Computed values

1. orthorhombic ordered Ba0.5Sr0.5O (No. 74), C2/m ordered phase: SevenNet-0 (machine-learned potential) ΔEf -2.62 eV/atom
2. trigonal ordered Cd0.5Zn0.5O (No. 156), at p = 20 GPa: HSE06 calculated band gap 1.50 eV